First-principles data

crystal, space group, functional, result
YMgNi2, Amm2, r2SCAN, R at λ = 450 nm 51 %; R at λ = 550 nm 55 %; R at λ = 633 nm 58 %; R at λ = 650 nm 59 %
Rh₃PtGe₂, Pmc2₁, r2SCAN, intraband plasma frequency 2.85 eV; square root of the mean-square Fermi velocity 2.55 ×10⁵ m/s; interconnect figure of merit ρλ 17.2 ×10⁻¹⁶ Ω m²; smallest principal plasma frequency 2.64 eV; largest principal value of ωp 3.23 eV; resistivity–mean free path product along the best axis 14.5 ×10⁻¹⁶ Ω m²
Cs3V2Br9, P63/mmc, r2SCAN+U+rVV10, in-plane electron effective mass m*ab 2.3 m0; electron effective mass along the c axis 1.8 m0
KLi₄Ag₃Cl₁₂, Im-3, r2SCAN, mean combined spin moment of each Ag atom and the polarization it induces 0.66 μB
AlH₂Cl₃, Cmcm, r2SCAN+rVV10, electron effective mass mn* (density of states) 1.6 m0; effective density of states for electrons at T = 300 K 5.2e+19 per cm³; energy offset of the second conduction band from the first 0.76 eV; hole effective mass mh* 3.7 m0; valence band DOS mass 4.9 m0; effective valence band density of states (300 K) 2.7e+20 per cm³
SrSnSiO₅, C2/c, r2SCAN, crystallographic density Dx 5.05 g/cm^3
Ba₄YMo₃O₁₂, Immm, r2SCAN+U, dE_g/dP -17.4 meV/GPa; calculated dE_g/d ln V 2.74 eV; volume scaling exponent of the magnetic moment 0.43; bulk modulus B 157 GPa
BaPt4Ge, C2/m, r2SCAN, unsigned quadrupole coupling constant (QCC) of Ge 38.1 MHz; highest zero-field quadrupole resonance frequency of the Ge nuclei 5.94 MHz